First-principles data

Formula & System & Method & Remark & ΔE$_{removal}$ at the most favorable site found, with any ligands drawn from the surface [eV] \\
\hline
Cl/diamond(100), coverage 2.0 Cl nm⁻², adsorbed on the clean 2×1 reconstruction with symmetric dimers & removal of one surface atom as CCl(g), surface unit cell of 1.01 nm² & rev-vdW-DF2//r²SCAN+rVV10 & not checked against measurements; an upper bound; its electronic state is in doubt; r2SCAN+rVV10's magnetism here may be an artefact & 8.58 \\
initially clean SrO-terminated tetragonal SrTiO$_3$(001) slab with 9.9 HCl per square nanometre adsorbed & removal of one surface atom as H2O(g), surface unit cell of 1.21 nm² & HSE06//r²SCAN+rVV10 & not checked against measurements; a rebuilt layer, which a real surface needn't reach; an upper bound & 1.08 \\